1. C$_2$SbSc$_4$Te [P$\bar{6}$m2]: DFT (r2SCAN) formation energy per atom -1.0 eV atom⁻¹